Crystal; Case; Theory; Remark; Ligand uptake energy (negative = exothermic) [eV]
fluorinated monoclinic HfO2(-111), with 18.3 F per nm²; "reaction Hf* + F* + Hdmae(g) → Hf(dmae)* + HF(g) (dmae = 2-dimethylaminoethoxide) at a top Hf atom (originally bonded to 6 F; already out on the surface, 6.3 Å from its lattice site), in a rebuilt form of the surface, 1.31 nm² cell"; rev-vdW-DF2//r2SCAN+rVV10; "not checked against measurements; the surface has many rebuilt forms, and lower ones may exist; the surface is metastable, as it has a lower form"; -0.48
six-coordinated surface site of GaF3(01-12); reaction Ga(C2H5)* + F* + Zn(C2H5)2(g) → Ga(C2H5)2* + ZnF(C2H5)(g) at a top Ga atom (originally bonded to 6 F), 2.01 nm² cell; HSE06-D3(BJ)//r2SCAN+rVV10; "not checked against measurements; a state may be metastable"; 1.09
six-coordinated surface site of ScF3(100); reaction Sc* + TMEDA(g) → Sc(TMEDA)* (TMEDA = tetramethylethylenediamine) at a top Sc atom (originally bonded to 6 F), 1.62 nm² cell; rev-vdW-DF2//r2SCAN+rVV10; not checked against measurements; -2.22
HfF4(-111) facet; reaction Hf(hfac)3* + F* + Hhfac(g) → Hf(hfac)4* + HF(g) at a top Hf atom (originally bonded to 6 F), 1.78 nm² cell; r2SCAN+rVV10; "not checked against measurements; a state may be metastable"; 1.39
α-AlF3(11-20); reaction Al(C2H5)2* + F* + C2H6(g) → Al(C2H5)3* + HF(g) at a top Al atom (originally bonded to 5 F), 1.39 nm² cell; ωB97M-V//r2SCAN+rVV10; "not checked against measurements; a state may be metastable"; 2.62
fluorine-passivated α-Al2O3(0001) with 10.2 fluorine atoms per nm²; reaction Al* + F* + HBr(g) → AlBr* + HF(g) at a top Al atom (originally bonded to 3 F and 3 O), in a rebuilt form of the surface, 1.37 nm² cell; ωB97M-V//r2SCAN+rVV10; "not checked against measurements; the surface has many rebuilt forms, and lower ones may exist"; -0.06
bare rutile SnO2(110); reaction Sn(OiPr)2* + iPrOH(g) → Sn(OiPr)3* + H* (on O) at a top Sn atom (originally bonded to 5 O), 1.29 nm² cell; RPBE//r2SCAN+rVV10; "not checked against measurements; a state may be metastable; sensitive to the slab's thickness"; -0.18
(111) surface of β-PbF2; reaction Pb* + F* + SiI4(g) → PbI* + SiFI3(g) at a top Pb atom (originally bonded to 7 F), 1.35 nm² cell; ωB97M-V//r2SCAN+rVV10; "not checked against measurements; may include a rearrangement of the surface"; -1.29
HfOF2 (amorphous); reaction HfH2* + F* + H2(g) → HfH3* + HF(g) at a top Hf atom (originally bonded to 6 F), 1.39 nm² cell; RPBE//r2SCAN+rVV10; "not checked against measurements; one site of one small amorphous model"; 1.68
ZrF4 (amorphous); reaction Zr(C2H5)* + F* + Zn(C2H5)2(g) → Zr(C2H5)2* + ZnF(C2H5)(g) at a top Zr atom (originally bonded to 6 F), 1.39 nm² cell; r2SCAN+rVV10; "not checked against measurements; one site of one small amorphous model"; 1.31
CaF2(111); reaction Ca(CO)* + CO(g) → Ca(CO)2* at a top Ca atom (originally bonded to 7 F), 1.52 nm² cell; r2SCAN+rVV10; "not checked against measurements; a state may be metastable"; 2.69
MgF2(110) facet; reaction Mg* + F* + CH3COOH(g) → Mg(CH3COO)* + HF(g) at a top Mg atom (originally bonded to 5 F), 1.58 nm² cell; ωB97M-V//r2SCAN+rVV10; not checked against measurements; -0.51
SnF4(001) facet; reaction SnBr* + F* + SiBr4(g) → SnBr2* + SiFBr3(g) at a top Sn atom (originally bonded to 6 F), 1.65 nm² cell; ωB97M-V//r2SCAN+rVV10; "not checked against measurements; a state may be metastable"; 0.12